Relaxed structures from a DFT study of a free-standing (100) film of 6 cation layers cut from polar orthorhombic (Pca21) ZrO2; polar axis c, 1×2 cell, bare, doped with 2 Al for Zr and 1 O vacancy per 51 Å² cell

They can include metastable forms, forms that only their symmetry keeps from distorting, and reference structures, such as a clean host or a free molecule. Many lattices were held, and may come from another functional. Learned potentials proposed many of the starting structures, and made any amorphous part.

A film (2 Al, 47 O and 22 Zr atoms), relaxed in r2SCAN+rVV10:
71
Lattice="5.0622 0 0 0 10.1693 0 0 0 29.3" pbc="T T F"
O 2.462 2.415 7.022
O 2.457 7.49 7.024
O 5.033 0 7.154
O 5.028 5.079 7.176
Zr 1.255 8.779 7.949
Zr 1.257 3.69 7.959
Zr 3.728 1.199 8.086
Zr 3.719 6.284 8.097
O 4.847 2.706 8.849
O 4.845 7.792 8.833
O 2.404 4.968 9.042
O 2.412 10.054 9.017
O 2.397 2.439 9.632
O 2.404 7.518 9.637
O 4.831 0.219 9.862
O 4.82 5.314 9.897
Zr 3.697 3.705 10.576
Zr 3.718 8.785 10.565
Zr 1.272 1.173 10.808
Zr 1.278 6.26 10.827
O 0.201 2.831 11.512
O 0.239 7.933 11.486
O 2.617 4.98 11.814
O 2.624 10.07 11.772
O 2.62 2.448 12.232
O 2.656 7.532 12.243
O 0.22 0.31 12.55
O 0.222 5.409 12.593
Zr 1.278 3.701 13.222
Zr 1.321 8.796 13.215
Zr 3.709 1.179 13.472
Zr 3.695 6.255 13.517
O 4.799 7.939 14.145
O 4.717 2.903 14.167
O 2.364 10.101 14.438
O 2.327 5.006 14.501
O 2.28 2.474 14.867
O 2.39 7.546 14.894
O 4.757 0.337 15.199
O 4.709 5.442 15.306
Zr 3.601 3.731 15.863
Zr 3.771 8.773 15.875
Zr 1.303 1.123 16.149
Zr 1.299 6.288 16.194
O 0.34 7.999 16.829
O 0.054 2.824 16.936
O 2.567 9.957 16.996
O 2.428 4.846 17.161
O 2.508 2.45 17.561
O 2.786 7.406 17.634
O 0.222 0.34 17.821
O 0.208 5.443 17.934
Al 1.17 3.808 17.995
Zr 1.453 8.943 18.534
Al 4.032 6.542 18.624
Zr 4 1.608 18.767
O 4.85 7.97 19.4
O 2.603 0.262 19.524
O 0.484 3.057 19.51
O 4.007 5.736 20.234
O 2.202 8.008 20.331
O 5.06 0.421 20.397
O 3.092 2.69 20.419
Zr 4.595 3.932 21.136
Zr 0.65 6.888 21.059
Zr 3.663 9.282 21.123
Zr 1.563 1.499 21.171
O 1.066 5.12 21.724
O 4.73 8.032 22.249
O 2.556 0.224 22.272
O 0.357 2.555 22.278
